Simulation summary

Task: estimate the HSE06 ΔSCF on r2SCAN geometries result for an In atom (neighbours O at 2.05, 2.06, 2.25 and 2.47 Å; H at 1.79 Å; nearest metal In at 3.05 Å; 1.79 Å from the defect) at an O vacancy holding two H (charge 0; as two H on metals; the missing O was bonded to 4 In; nearest metals In at 1.9 Å, In at 2.4 Å, In at 2.6 Å, In at 3.5 Å and In at 3.6 Å) in amorphous In-Ga-Zn oxide (In:Ga:Zn = 2:1:1) (remark: not checked against measurements; a learned potential made the glass; includes a lasting rearrangement of the glass).
Answer: In 3d binding energy relative to the average for indium in the defect-free film 0.68 eV

Task: estimate the HSE06 ΔSCF on r2SCAN geometries result for an In atom (with a share of the trapped electrons; neighbours O at 2.07, 2.18 and 2.38 Å; nearest metal Ga at 2.81 Å; 4.03 Å from the defect) at an O vacancy holding one H (charge -1; as H on metal; the missing O was bonded to 3 In and 1 Zn; nearest metals In at 2.1 Å, Zn at 2.3 Å, In at 2.5 Å, In at 2.8 Å and Ga at 3.0 Å) in a-InGaZnO4 (remark: not checked against measurements; a learned potential made the glass; it may ionize in a larger cell; metals trap two of the electrons, and in HSE06 such forms are almost never as stable as charge +1; includes a lasting rearrangement of the glass; without the cell's charged background, about 0.2 eV higher per unit of positive charge).
Answer: In 3d binding energy relative to the average for indium in the defect-free film -0.53 eV

Task: estimate the LAK ΔSCF on r2SCAN geometries result for an In atom (with a share of the trapped electrons; neighbours O at 2.17, 2.21, 2.23 and 2.29 Å; nearest metal In at 2.87 Å; 1.83 Å from the defect) at an O vacancy (charge 0; the missing O was bonded to 2 In and 1 Ga; nearest metals In at 1.6 Å, In at 1.8 Å, Ga at 2.2 Å, Ga at 3.6 Å and Ga at 3.7 Å) in amorphous In-Ga-O with In:Ga = 1:1 (remark: not checked against measurements; a learned potential made the glass).
Answer: In 3d binding energy relative to the average for indium in the defect-free film -0.40 eV

Q: What does r2SCAN ΔSCF give for the nearest metal to an H on metal at an O vacancy holding two H (charge 0) in amorphous oxide with a metal composition of In:Ga:Zn = 5:1:3 (remark: not checked against measurements; a learned potential made the glass; some sites include a lasting rearrangement of the glass)?
A: The average In 3d chemical shift at 6 indium sites from the mean indium binding energy in the defect-free film is 0.12 eV, the min. ΔBE(In 3d) (6 In sites, vs. mean In BE of the defect-free film) is -0.57 eV, the maximum ΔE_B(In 3d) over 6 In-occupied sites, referenced to the mean for In in the defect-free film is 0.59 eV and the 1-standard-deviation spread of the In 3d XPS chemical shift over the 6 sites at which that atom is indium is 0.39 eV.

Q: What does HSE06 ΔSCF on r2SCAN geometries give for an In atom (neighbours O at 2.09, 2.12, 2.13, 2.14 and 2.15 Å; nearest metal Zn at 2.96 Å) in amorphous In-Zn-O with In:Zn = 1:3 (pristine, quenched model 4) (remark: not checked against measurements; a learned potential made the glass)?
A: The In 3d binding energy relative to the average for indium in the defect-free film is -0.27 eV.

Task: estimate the LAK ΔSCF on r2SCAN geometries result for an In atom (neighbours O at 2.11, 2.14, 2.20 and 2.28 Å; H at 1.80 Å; nearest metal Zn at 3.19 Å; 1.76 Å from the defect) at an O vacancy holding one H (charge +1; as H on metal; the missing O was bonded to 1 In, 1 Ga and 1 Zn; nearest metals In at 1.8 Å, Zn at 2.5 Å, Ga at 2.6 Å, In at 3.2 Å and Zn at 3.4 Å) in amorphous In-Ga-Zn oxide (In:Ga:Zn = 1:1:4) (remark: not checked against measurements; a learned potential made the glass; without the cell's charged background, about 0.2 eV higher per unit of positive charge).
Answer: In 3d binding energy relative to the average for indium in the defect-free film 0.19 eV

Task: estimate the LAK ΔSCF on r2SCAN geometries result for an In atom (with a share of the trapped electrons; neighbours O at 2.17, 2.18, 2.21 and 2.52 Å; nearest metal Zn at 2.73 Å; 3.26 Å from the defect) at interstitial H (charge -1; as a hydroxyl; nearest metals Zn at 2.3 Å, In at 2.6 Å, In at 2.8 Å, Zn at 2.9 Å and In at 2.9 Å) in amorphous oxide with a metal composition of In:Ga:Zn = 5:1:6 (remark: not checked against measurements; a learned potential made the glass; it may ionize in a larger cell; metals trap two of the electrons, and in HSE06 such forms are almost never as stable as charge +1; without the cell's charged background, about 0.2 eV higher per unit of positive charge).
Answer: In 3d binding energy relative to the average for indium in the defect-free film -0.64 eV

Q: What does r2SCAN ΔSCF give for an In atom (neighbours O at 2.05, 2.05, 2.11, 2.24 and 2.35 Å; nearest metal Zn at 3.17 Å) in amorphous In-Ga-Zn oxide (In:Ga:Zn = 1:3:2) (defect-free, quenched sample 4) (remark: not checked against measurements; a learned potential made the glass)?
A: The In 3d binding energy relative to the average for indium in the defect-free film is 0.08 eV.